DFT results

When SrYAuSi3 in Fmmm is calculated with DFT-r2SCAN, the interband ε2 (3 eV) is 13 and the interband ε2 (5 eV) is 7.9.
When BH₃Se in Pmc2₁ is calculated with r2SCAN+rVV10, the energy of formation is -0.1 eV per atom.
We ran DFT-r2SCAN on BaLaAu₃ in Cmcm (remark: metallic, and in good metals electrons carry most of the heat) and found that its bulk over shear modulus is 2.88, its longitudinal sound speed is 2.86 km/s, its transverse sound speed is 1.39 km/s, its mean sound speed is 1.57 km/s, its Debye temperature is 153 K and its minimum lattice thermal conductivity is 0.34 W/(m K).
When Rb₂NpCl₄F₂ in C2/m is calculated with r2SCAN+rVV10, the net moment is 0.3 μB per atom.